We ran RPBE ΔSCF on r²SCAN+rVV10 geometries on a C atom (in C8H13Pt; bonded to H, 2 C and Pt; one of 4 alike) of the adsorbed product of the step Pt(MeCp)Me3 → Pt(MeCp)Me2* + Me* on clean Rh(111) (adsorbed at a surface density of 1.01 × 10¹⁴ per cm²) (remark: its lab check passed, but had no case like this; the product may have lower forms; a charge-transfer final state, so the main line may lie higher) and found that its C 1s BE (vs. E$_{F}$, one-point calibration to experiment) is 284.15 eV. When a Si DB backed by three O atoms near the Si(110)/SiO$_{2}$ interface (4.3 Å into the amorphous SiO2 from interface 2, total charge 0, reaction: Si• + HCl → Si-Cl + H) is calculated with DFT-r2SCAN (remark: one path at one site in one model; the start was held apart, and is no minimum; a doubtful saddle; no saddle lies above both ends; more than one step, with one saddle converged; the path dips below its end; only H's modes are counted; not checked against measurements), the ΔZPE of the forward barrier for H is 0.000 eV, the ΔE$_{ZPE}$‡ (forward, D) is 0.000 eV, the ZPE correction to the reverse activation energy (H) is 0.131 eV, the ZPVE correction to the reverse reaction barrier with D is 0.093 eV, the ΔZPE of reaction for H is -0.131 eV and the reaction ZPE change, products minus reactants, with D is -0.093 eV. We ran DFT-PBEsol on randomly placed Ta atoms on Ti sites in TiSi2 in Fddd (6.2 per 100 lattice sites, or 19% of the Ti sites) and found that its crystal density is 5.14 g/cm³ and its volume change relative to the perfect crystal with the same number of lattice sites (uncertainty at least 0.5 percentage points) is 0.7 %. We ran LAK on r²SCAN geometries on a Zn atom (bonded to 4 O; 3.18 Å from the defect) at interstitial H (charge +1; as a hydroxyl; nearest metals Zn at 2.4 Å, Zn at 2.5 Å, In at 2.7 Å, In at 2.7 Å and Zn at 3.0 Å) in amorphous ternary oxide containing indium and zinc in a mole ratio of 1 to 2 (remark: such values missed their lab check; a learned potential made the glass) and found that its zinc-67 quadrupolar coupling C_Q is -23.0 MHz. When an O atom (of a hydroxyl; neighbours Ga at 1.99 Å (which has 5 O), Ga at 2.04 Å (5 O), Ga at 2.04 Å (5 O); H at 1.011 Å; 1.01 Å from the defect) at interstitial H (charge -1; as a hydroxyl; nearest metals Ga at 2.4 Å, Ga at 2.5 Å, Ga at 2.6 Å, Ga at 2.6 Å and Ga at 2.9 Å) in amorphous Ga2O3 is calculated with HSE06 on r²SCAN geometries (remark: such values missed their lab check; a learned potential made the glass; metals trap two of the electrons; includes a lasting rearrangement of the glass), the NQCC C_Q for ¹⁷O is -3.87 MHz and the EFG asymmetry parameter η is 0.63. We ran HISS + one-dimensional multiphonon theory with HSE06 coupling on an iron-on-gallium substitution paired with an indium-on-gallium substitution in wurtzite GaN (N↑ − N↓ equivalent to 4 μB at q = +1 and 5 μB at q = 0) (remark: the carrier changes its orbital on the way; from an extrapolated curve; such values missed their lab check badly, and real capture can be far faster) and found that its direct non-radiative multiphonon capture cross-section for holes at 300 K, defect initially in charge state 0 is 5.4e-16 cm². We ran r²SCAN ΔSCF on r²SCAN+rVV10 geometries on a C atom (bonded to H, 2 C and Co; one of 4 alike) of intact adsorbed CoCp(CO)2 on bare Si(100), with buckled dimers (p(2×2)) (coverage 0.85 per nm²) (remark: not checked against measurements; partly dissociated, with a bond stretched by over 18%) and found that its initial-state part of the C 1s shift (relative to C bonded to H, 2 C and Co in gaseous CoCp(CO)2) is 0.86 eV. We ran r²SCAN+rVV10 on the band of the Si-O stretch of OH bonded to Si (the higher in wavenumber of 2 such; one mode per cell) at the reacting site after the step O-H* + O-Hf(OH)3* → (O)2Hf(OH)2* + H2O (earlier: HfCl4 binds at O-H and loses Cl as HCl, then H2O replaces the grafted group's Cl with OH, releasing HCl (three times)) on amorphous SiO$_{2}$ surface model (OH coverage = 4.1 nm⁻²) (1.5 nm² per periodic cell) (remark: one small patch, and a learned potential made the glass; the product may have lower forms) and found that its average length of the stretching bonds is 1.589 angstrom, its longitudinal interatomic force constant (Cartesian IFC) of the bond is 32.9 eV/Å² and its participation of the named motion in the band is 57 %. When the reaction Ru(PhEt)(chd)* → Ru(chd)* + PhEt* on Ru(0001) precovered with 7.5 O per nm² (1.59 nm² cell, PhEt: ethylbenzene, chd: 1,3-cyclohexadiene) is calculated with rev-vdW-DF2 (remark: this method missed its lab check on clean surfaces' barriers; the clean surface's value is doubtful), the transition-state destabilisation relative to the clean surface, both energies referenced to the gas (positive = less stable) is 0.63 eV. When interstitial H in amorphous In-Sn-Zn oxide (In:Sn:Zn = 3:1:2) (mean over sites) is calculated with HSE06 (relaxed in HSE06) + transition-state theory with r²SCAN prefactors (remark: a learned potential made the glass; not checked against measurements; in r2SCAN it would probably ionise first at some sites; a larger cell would probably lower r2SCAN's barrier at some sites; leaves out hops that are too fast for the theory, which lowers the mean), the order of magnitude (log10) of the per-second rate of the lowest-barrier H hop among the metals at 400 °C, charge state -1 is 7.2. We ran DFT-HSE06 on Ga on Al's site next to Si on Al's site in theta-Al2O3 in C2/m (charge 0, spin 1/2, on the Al site with 4 O at a mean 1.77 Å and the Al site with 4 O at a mean 1.77 Å, about C1 symmetry, nucleus: O with 2 Al at 1.82 to 1.83 Å and 1 Ga at 1.84 Å, 3.34 Å from the atom with the most spin) (remark: this charge is never the stable one) and found that its isotropic hyperfine parameter a for ¹⁷O is -86.1 MHz, its ¹⁷O anisotropic hfi parameter (A∥ − a)/2 is -8.66 MHz, its ¹⁷O quadrupole coupling constant is 3.51 MHz, its EFG asymmetry parameter η is 0.65, its Voronoi spin population of the atom is 0.061 electrons and its s-orbital spin population in the atom's PAW sphere is 0.009 electrons. When an aluminum-on-silicon substitution paired with a boron-on-silicon substitution in sinoite (Si$_{2}$N$_{2}$O) (charge -1, spin 1/2, about C1 symmetry, nucleus: O with 1 B at 1.46 Å and 1 Si at 1.61 Å, 2.42 Å from the atom with the most spin) is calculated with PBEsol on HSE06 geometries, the isotropic hyperfine parameter a for ¹⁷O is -17.3 MHz, the ¹⁷O anisotropic hfi parameter (A∥ − a)/2 is -9.68 MHz, the ¹⁷O quadrupole coupling constant is -5.79 MHz and the Voronoi spin population of the atom is 0.059 electrons. We ran harmonic transition-state theory on rev-vdW-DF2 on the reaction Ru(C6H6)(chd)* → Ru(cyclo[CH2CHCHCHCHCH])(C6H6)* + H* on Al-terminated RuAl(100) precovered with 16.1 H per nm² (1.61 nm² cell, chd: 1,3-cyclohexadiene) (remark: this method missed its lab check on clean surfaces' barriers; DFT didn't follow the whole path; may be too fast, as any rise to the separated fragments isn't counted) and found that its log₁₀ of the forward rate constant k$_{f}$ (s⁻¹) at 200 °C is -5.9, its log₁₀ of the forward rate constant k$_{f}$ (s⁻¹) at 300 °C is -2.6 and its log₁₀ of the forward rate constant k$_{f}$ (s⁻¹) at 400 °C is -0.3. When a cadmium–tellurium divacancy in zinc blende CdTe in F$\bar{4}$3m (lowest-energy configuration for each charge state) is calculated with DFT-HSE06 (remark: not checked against measurements), the defect relaxation volume for q = 0 is -2.1 Å³, the strain derivative of the formation energy in charge state 0 under tensile biaxial strain in the (001) plane is 4 meV/%, the minimum ∂E$_{form}$/∂ε over orientations, uniaxial tension along [110] with lateral relaxation, charge state 0 is -3 meV/% and the strain derivative of the defect formation energy for uniaxial stress along [110] (tensile strain positive), charge state 0, maximum over defect orientations is 6 meV/%. When the reaction H(g) → H(surface) on H-adsorbed ZrN(100) (θ = 2.4 H/nm², initially adsorbate-free surface) (0.84 nm² slab cell) is calculated with RPBE//r²SCAN+rVV10 (remark: not checked against measurements), the mean differential reaction energy over the range from zero to this coverage is -2.26 eV. We ran BEEF-vdW on rescaled rev-vdW-DF2 geometries on out-diffusion of fluorine at the stepped (321) surface of molybdenum (most weakly bound atom of a 10.8 atoms/nm² F adlayer (6 per cell), the rest remaining adsorbed, from its most stable site at a depth of 2.15–4.3 Å to its most stable subsurface site within 2.15 Å of the surface) (remark: not checked against measurements) and found that its overall electronic energy barrier (w/o ZPVE) is 0.27 eV. We ran rev-vdW-DF2 on bond cleavage in adsorbed SiClF$_{2}$ yielding SiF$_{2}$* + Cl* on the Mo/Si termination of tetragonal MoSi$_{2}$(110) and found that its silicon-chlorine distance in the activated complex (bond being broken) is 3.02 angstrom, its magnitude of the TS imaginary frequency with the slab atoms held fixed is 52 cm^-1, its transition-state net Bader charge of the adsorbate is -0.61 e and its E$_{ZPE}$(TS) − E$_{ZPE}$(IS) is -0.01 eV. When a beryllium-on-gallium substitution in ordered Ga$_{0.25}$Al$_{0.75}$P in P$\bar{4}$3m (ordered alloy, at the chemical-potential limit that minimizes the defect formation energy, μ_Be = -0.23 eV and μ_Ga = -0.56 eV referenced to the elements) is calculated with r²SCAN with HSE06 band edges (remark: not checked against measurements), the formation energy E$_{f}$ of the defect with charge +1 for a Fermi level at the top of the valence band is 2.05 eV, the formation energy E$_{f}$ of the defect with charge -1 for a Fermi level at the top of the valence band is 1.47 eV and the formation energy ΔE$_{f}$ with the Fermi level at the center of the bandgap is 0.31 eV. When an O atom (bonded to 1 In and 2 Ga; 3.94 Å from the defect) at interstitial H (charge +1; as a hydroxyl; nearest metals Ga at 2.5 Å, Ga at 2.5 Å, Ga at 3.3 Å, Zn at 3.4 Å and Ga at 3.5 Å) in amorphous indium gallium zinc oxide with an atomic ratio of In:Ga:Zn = 1:3:2 is calculated with DFT-r2SCAN (remark: not checked against measurements; a learned potential made the glass; without the cell's charged background, about 0.2 eV higher per unit of positive charge; with the core hole its sign may differ), the O 1s XPS binding energy shift (initial-state approximation) referenced to the mean of all O sites in the defect-free film is 0.21 eV and the O 1s binding energy shift in the initial-state approximation, relative to the same atom without the defect is 0.27 eV. When an O atom (bonded to 2 In and 1 Zn at 1.94 to 2.18 Å) in amorphous indium gallium zinc oxide with an atomic ratio of In:Ga:Zn = 5:1:6 (undefected host, quenched structure no. 5) is calculated with LAK on r²SCAN geometries (remark: such values missed their lab check; a learned potential made the glass), the NQCC C_Q for ¹⁷O is 2.79 MHz. We ran PBEsol ΔSCF on r²SCAN+rVV10 geometries on a Br atom (in Br3Ti; bonded to Ti, and to Si of the surface; one of 2 alike) of reacted TiBr4 (split into Br3Ti (on Co and Si) and Br (on Co and Si)) on (111)-oriented CoSi$_{2}$ with a bare surface ending in the atomic planes Si, Co, Si (adsorbed at a surface density of 0.91 × 10¹⁴ per cm²) (remark: its lab check passed, but had no case like this; other products may be lower) and found that its Br 3d5/2 BE (vs. E$_{F}$, one-point calibration to experiment) is 68.88 eV. When the reaction NH3 → NH2* + H* (dissociative adsorption) on bare Cu(110) (1.08 nm² cell) is calculated with transition-state theory on RPBE//r²SCAN+rVV10 (remark: r2SCAN+rVV10 missed its lab check on barriers), the log10 of the gas-surface reaction rate in s⁻¹ per free site at a reactant gas pressure of 1 Torr and 200 °C is -8.8, the log10 of the gas-surface reaction rate in s⁻¹ per free site at a reactant gas pressure of 1 Torr and 300 °C is -6.8, the log10 of the gas-surface reaction rate in s⁻¹ per free site at a reactant gas pressure of 1 Torr and 400 °C is -5.3, the log₁₀ of the first-order rate constant for reaction from the adsorbed state, in s⁻¹, at 100 °C is -6.9, the log₁₀ of the first-order rate constant for reaction from the adsorbed state, in s⁻¹, at 200 °C is -2.9 and the log₁₀ of the first-order rate constant for reaction from the adsorbed state, in s⁻¹, at 300 °C is -0.3. When Se on O's site in monoclinic ZrO2 in P21/c (on the O site with 3 Zr neighbours at a mean 2.09 Å, net spin 1 μB at charge +3 and 0 μB at charge +2) is calculated with HISS (remark: it has rearranged away from the named sites; one charge is never the lowest (negative U); such values missed their lab check), the PL FWHM (0 K, electron capture, initial charge +3) is 0.55 eV. When a surface Ta atom (bonded to 10 Ta, and to C of the adsorbate; level with the adsorbate-free surface's top heavy atom) beside reacted Pt(MeCp)Me3 (split into C8H13Pt (on Ta) and CH3 (on Ta)) on bare Ta(110) (coverage 0.81 per nm²) is calculated with RPBE ΔSCF on r²SCAN+rVV10 geometries (remark: its lab check passed, but had no case like this; other products may be lower), the Ta 4f7/2 BE (vs. E$_{F}$, one-point calibration to experiment) is 21.86 eV and the Ta 4f7/2 core-level shift with respect to the substrate line is 0.29 eV. We ran DD-PBE0 on HSE06 geometries on a germanium-on-aluminum substitution paired with a magnesium-on-aluminum substitution in wurtzite AlN (charge -1, spin 1/2, about C1 symmetry, nucleus: N with 3 Al at 1.86 to 1.88 Å and 1 Ge at 1.99 Å, 1.99 Å from the atom with the most spin) (remark: this charge is never the stable one) and found that its isotropic hyperfine parameter A$_{iso}$ of ¹⁴N is 74.4 MHz, its ¹⁴N dipolar HFCC A$_{dip}$ (A∥ = A$_{iso}$ + 2A_dip) is 6.57 MHz, its ¹⁴N nuclear quadrupole coupling constant is 1.25 MHz and its Voronoi spin population of the atom is 0.148 electrons. When few-layer MoSe$_{2}$ (N = 5) with AbA BcB CaC BcB AbA stacking (site letters run upward through the stack, cations lowercase and anions uppercase) is calculated with optB86b-vdW (remark: not checked against measurements), the lattice parameter fixed to that of the isolated monolayer is 3.291 angstrom, the potential step (top vacuum minus bottom vacuum) is 0.0 mV and the vertical electric polarisation P_2D (upwards taken as positive) is 0.000 pC/m. When an O atom (bonded to 2 Ga and 2 Zn; 3.70 Å from the defect) at an O vacancy (charge +2; the missing O was bonded to 1 Ga and 3 Zn; nearest metals Zn at 2.0 Å, Zn at 2.5 Å, Zn at 2.8 Å, Zn at 2.8 Å and Ga at 3.0 Å) in amorphous indium gallium zinc oxide with an atomic ratio of In:Ga:Zn = 1:3:6 is calculated with LAK on r²SCAN geometries (remark: such values missed their lab check; a learned potential made the glass; includes a lasting rearrangement of the glass), the NQCC C_Q for ¹⁷O is 1.06 MHz. When the exchange reaction SiF$_{4}$(g) + TiCl$_{4}$(g) → SiClF$_{3}$(g) + TiCl$_{3}$F(g) is calculated with transition-state theory with Eckart tunneling on ωB97M-V//ωB97X-D3(BJ) (remark: not checked against measurements), the log10 of the bimolecular rate constant in cm³/(molecule·s) at 100 °C (high-pressure limit) is -26.8, the log10 of the bimolecular rate constant in cm³/(molecule·s) at 200 °C (high-pressure limit) is -24.1, the log10 of the bimolecular rate constant in cm³/(molecule·s) at 300 °C (high-pressure limit) is -22.3 and the log10 of the bimolecular rate constant in cm³/(molecule·s) at 400 °C (high-pressure limit) is -21.0. When solid Ho(O2CtBu)3 (chain structure, space group P63/m, an ordered model of a disordered crystal) is calculated with rev-vdW-DF2 (remark: this method missed its lab check on differences between like compounds; melting and decomposition are ignored; this method overstates metal-organics' vapor pressures, on average over tenfold; the volume may be wrong, to judge by measurements; a very soft mode may overstate the entropy and pressure; this functional's sublimation energies depend on the pseudopotentials), the log10 of the vapor pressure in Pa at 25 °C is -23.1, the log10 of the vapor pressure in Pa at 375 °C is 0.5, the log10 of the vapor pressure in Pa at 425 °C is 1.9, the log10 of the vapor pressure in Pa at 475 °C is 3.2 and the sublimation point at 1 Torr is 705 K. When gaseous SiMe3(OCH2CF3) (name: trimethyl(2,2,2-trifluoroethoxy)silane) is calculated with binary-encounter-Bethe (BEB) theory on G0W0 levels//ωB97X-D3(BJ) (remark: not checked against measurements), the total ionisation cross section σ$_{ion}$ for 12 eV electrons is 0.226 Å², the total ionisation cross section σ$_{ion}$ for 15 eV electrons is 1.49 Å², the total ionisation cross section σ$_{ion}$ for 20 eV electrons is 5.57 Å², the total ionisation cross section σ$_{ion}$ for 30 eV electrons is 12.5 Å², the total ionisation cross section σ$_{ion}$ for 50 eV electrons is 18.9 Å² and the total ionisation cross section σ$_{ion}$ for 70 eV electrons is 20.8 Å². We ran DFT-HSE06 on interstitial O near the interface of amorphous HfO2 on amorphous In3GaZn2O8 (4.3 Å into the amorphous In3GaZn2O8 from interface 2, bonded to 1 In + 2 O at charge +2, bonded to 3 In + 1 Zn at charge -2, Fermi level at the VBM of amorphous In3GaZn2O8, against O2 molecules) (remark: one site in one model; its depth differs with its charge; not checked against measurements) and found that its E$_{f}$ (q = +1) is 0.85 eV. We ran HSE06-D3(BJ)//r²SCAN+rVV10 on the etch step (*Ge)2Ge(OH)2 + H2O(g) + NH3(g) → (*Ge)Ge(OH)3 + *GeH + NH3(g) (H2O breaking the Ge-Ge back bond, with NH3 as the proton's relay; once the site has reacted with 1 H2O) on Ge(100)-(2×1), with one H on each dimer atom (1.28 nm² cell) (remark: not checked against measurements) and found that its E(slab with both reactants co-adsorbed) − E(slab) − ΣE(isolated molecules) is -1.01 eV, its ΔE$_{rxn}$ with reactants and products at infinite separation is 0.37 eV, its adsorbed product complex energy with respect to the isolated reactants is -0.15 eV and its desorption energy of the gas-phase product is 0.52 eV.